Simulation summary

DFT (r2SCAN) gives the vacancy Frank partial in cubic GaP in F-43m, no. 216 (b = 1/3⟨111⟩, ξ = ⟨110⟩, SF plane (111), best core geometry from the search, dipole configuration under periodic boundary conditions, core spacing 17 Å) (remark: not checked against measurements) a d_min(Ga-P) at the P core of 2.28 Å, a longest Ga–P bond length in the P dislocation core of 2.52 Å, a shortest P-P bond length at the P core of 2.21 Å and a length of the most extended phosphorus–phosphorus bond at the phosphorus core of 2.28 Å.